Calculated properties

SiO2 (amorphous, densified), reaction Si-O + H2 → Si-H + H-O of one molecule with one Si-O bond, for one 1.65 Å Si–O bond selected for low product energy, attacked Si coordinated by 4 O, leaving O by 2 Si, Si–O–Si angle 124° / r2SCAN+rVV10 (remark: the glass is a bond-switching model) / calculated supercell bandgap at the Γ point prior to insertion of the molecule 6.13 eV / calculated Γ-point band gap of the supercell in the pre-reaction complex 6.18 eV / calculated HOMO–LUMO gap of the transition-state cell at Γ 5.82 eV / calculated zone-centre energy gap of the cell at the product geometry 5.93 eV
amorphous SiCN:H dielectric whose H atomic fraction is 21% (represented by Si46N32C26H28), reaction Si-N + HCl → Si-Cl + H-N of one molecule with one Si-N bond, for one 1.73 Å bond taken as typical, with N (3-fold coordinated by Si, at 123° and 126° to the bond) displaced from the attacked Si (coordinated to 1 H, 2 N and 1 C) / PBE0-D3(BJ) on r2SCAN+rVV10 geometries (remark: the glass is a bond-switching model; this glass's gap and easiest reactions may be those of defects) / calculated supercell bandgap at the Γ point prior to insertion of the molecule 3.19 eV
SnO2 (amorphous), reaction Sn-O + HCl → Sn-Cl + H-O of one molecule with one Sn-O bond, one site chosen for a low-lying TS, d(Sn–O) = 1.92 Å, ∠Sn–O–Sn = 140°, 6 O on the attacked Sn, 2 Sn on the leaving O / PBE0-D3(BJ) on r2SCAN+rVV10 geometries (remark: a learned potential made the glass) / calculated supercell bandgap at the Γ point prior to insertion of the molecule 3.02 eV
HfAl2O5 (amorphous), reaction Al-O + H2 → Al-H + H-O of one molecule with one Al-O bond, local geometry of one site picked for a low-energy final state: 1.73 Å bond from the attacked Al (4 O ligands) to the leaving O (bound to 3 Al, angles to the bond 116° and 125°) / PBE0-D3(BJ) on r2SCAN+rVV10 geometries (remark: a learned potential made the glass) / calculated supercell bandgap at the Γ point prior to insertion of the molecule 6.58 eV / calculated Γ-point band gap of the supercell in the pre-reaction complex 6.66 eV
GeSe (amorphous), reaction Ge-Se + HF → Ge-F + H-Se of one molecule with one Ge-Se bond, attack on Ge bonded to 2 Se and 2 Ge, at one 2.37 Å bond chosen for a low-energy TS, the leaving Se linking 2 Ge at 113° / PBE0-D3(BJ) on r2SCAN+rVV10 geometries (remark: a learned potential made the glass; the attacked bond doesn't fully break) / calculated zone-centre energy gap of the cell at the product geometry 1.98 eV
H12Si108 model of a-Si:H with 10% H, reaction Si-H + HCl → Si-Cl + H2 of one molecule with one Si-H bond, selected Si–H bond, r = 1.49 Å, low TS energy, Si (attacked) 1.49 Å from H and 2.40, 2.44, 2.47 Å from its Si neighbours, H (leaving) bound to 1 Si / PBE0-D3(BJ) on r2SCAN+rVV10 geometries (remark: a learned potential made the glass; the highest of 2 saddles; a higher saddle may lie on the way) / calculated HOMO–LUMO gap of the transition-state cell at Γ 2.17 eV
LaAlO3 (amorphous), reaction Al-O + H2 → Al-H + H-O of one molecule with one Al-O bond, for a representative 1.76 Å bond between the Al under attack (bound to 4 O) and the leaving-group O (bound to 2 Al and 1 La, at 113° and 125° to the bond) / PBE0-D3(BJ) on r2SCAN+rVV10 geometries (remark: a learned potential made the glass) / calculated supercell bandgap at the Γ point prior to insertion of the molecule 6.04 eV / calculated Γ-point band gap of the supercell in the pre-reaction complex 6.08 eV
amorphous SiO_x network with stoichiometry x = 1.5 (represented by Si44O66), reaction Si-O + NH3 → Si-NH2 + H-O of one molecule with one Si-O bond, for one 1.63 Å Si–O bond selected for low product energy, attacked Si coordinated by 4 O, leaving O by 2 Si, Si–O–Si angle 153° / PBE0-D3(BJ) on r2SCAN+rVV10 geometries (remark: the glass is a bond-switching model) / calculated supercell bandgap at the Γ point prior to insertion of the molecule 4.65 eV / calculated Γ-point band gap of the supercell in the pre-reaction complex 4.72 eV / calculated HOMO–LUMO gap of the transition-state cell at Γ 4.22 eV / calculated zone-centre energy gap of the cell at the product geometry 4.69 eV